Calculated properties

MnZn3Te4 [P-42m], -0.8% biaxial strain in the (110) plane | PBEsol | V/N: 28 Å³ per atom
orthorhombic ordered In₀.₂₅Al₀.₇₅Sb [Pmm2, No. 25], uniaxially strained by -0.8% along [100] | PBEsol+D3 | V/N: 30 Å³ per atom
monoclinic PbZn₃TeSe₂S [Pm, No. 6] | BEEF-vdW | V/N: 28 Å³ per atom
NiSnSb [R-3m] | PBEsol | V/N: 20 Å³ per atom
half-Heusler TiIrAs [F-43m] | PET-OMAD-S+D3(BJ) (machine-learned potential) | V/N: 16 Å³ per atom
wurtzite GaSb [P6₃mc, No. 186] | WC | V/N: 29 Å³ per atom
orthorhombic Fe₆CoNi₂Si₃ [Imm2, No. 44] | SevenNet-0 (machine-learned potential) | V/N: 11 Å³ per atom
triclinic CuAuCdGeS₃Te [P1, No. 1] | r2SCAN+D3(BJ) | V/N: 23 Å³ per atom